Simulation summary

formula; case; method; remark; result
gas-phase dissociative electron attachment e⁻ + ZnHEt → ZnEt⁻ + H; -; PBE0-D3(BJ)//ωB97X-D3(BJ); not checked against measurements; thermodynamic energy threshold E_thr at 0 K 2.45 eV
the reaction Ir(EtCp)(cod)* → Ir(cyclo[CCH2CH2CHCHCH2CH2CH])(EtCp)* + H* on Ir(111) precovered with 5.0 O per nm²; 1.61 nm² cell, cod: 1,5-cyclooctadiene; harmonic transition-state theory on optB88-vdW//rev-vdW-DF2; "the same calculation in rev-vdW-DF2 missed its lab check on clean surfaces' barriers; the barrier may be too high, as the path starts above the reactants' lowest state; may be too fast, as any rise to the separated fragments isn't counted"; "200 °C forward rate constant, log10(k/s⁻¹) 4.3; 300 °C forward rate constant, log10(k/s⁻¹) 5.9; 400 °C forward rate constant, log10(k/s⁻¹) 7.0"
reaction RuO3F2⁺(g, rearranged) → RuO2F2⁺(g) + O(g); -; ωB97M-V//ωB97X-D3(BJ); "not checked against measurements; unsure, as CCSD(T) disagrees"; dissociation energy (T = 0 K) 2.62 eV
amorphous InGaZnO4 (cooled at 3 K/ps); "O atom (bonded to 3 In; to 4 In without the defect; 3.45 Å from the defect) at interstitial H (charge -1; as a hydroxyl; nearest metals Ga at 2.3 Å, Zn at 2.5 Å, Zn at 2.6 Å, In at 3.0 Å and Zn at 3.1 Å)"; DFT (r2SCAN); "such values missed their lab check; a learned potential made the glass; it may ionize in a larger cell; metals trap two of the electrons, and in HSE06 such forms are almost never as stable as charge +1"; "nuclear quadrupole coupling constant C_Q of ¹⁷O 5.48 MHz; asymmetry parameter η of the electric field gradient tensor 0.22"
amorphous HfO2 sandwiched between TiN(001) electrodes with 5.2 additional O atoms/nm²; "added F atom (bonded to 1 Ti at 1.92 Å and 1 Hf at 2.61 Å with an angle of 129°; 1.9 Å into the amorphous HfO2 from the electrode's outer plane) at F on O's site (1.9 Å into the amorphous HfO2 from the electrode's outer plane) in a stack"; r²SCAN ΔSCF; "atoms' shifts narrowly missed their lab check; one small model of the interface; the stack has a lower, rebuilt form; the oxide's binding energies are probably too high"; Fermi-level-referenced F 1s binding energy (calibrated with one measured line) 684.06 eV
Mo(CH2CHCH2)(ads) → Mo(ads) + CH2CHCH2(ads) on Mo(111); -; rev-vdW-DF2; this method missed its lab check; activation barrier relative to the adsorbed reactant 0.60 eV
gaseous Rh(NH2)(chd); name: amido(1,3-cyclohexadiene)rhodium; PBE0-D3(BJ)//ωB97X-D3(BJ); not checked against measurements; "ionization energy without geometry relaxation 7.34 eV; adiabatic ionization potential 7.03 eV; adiabatic electron affinity 0.27 eV; anion vertical detachment energy 0.72 eV"
alpha-aluminum oxide; diffusion of interstitial Ni, path: the lowest for long-range travel, charge 0; DFT (r2SCAN); not checked against measurements; "E_mig 1.48 eV; pressure derivative of the migration barrier, dE_m/dP 4.8 Å3; slope of migration energy vs. tensile biaxial strain in the (001) plane -184 meV/%; smallest signed change in migration barrier per unit tensile strain over all orientations, uniaxial stress along [100] -120 meV/%; max. dE_m/dε over orientations (uniaxial stress ∥ [100], tensile ε > 0) -3 meV/%"